Calculated properties

reidite (zirconium(IV) silicate), +2% (100) biaxial strain | PBE0@PBE | calculated band gap 7.01 eV; vs lab value: unstrained ZrSiO4 (body-centred tetragonal, I41/amd): band gap 6.5 eV (approximate experimental value)
monoclinic ordered CsSn<sub>2</sub>Cl<sub>2.5</sub>Br<sub>2.5</sub> (#8) | PBEsol | calculated band gap 2.87 eV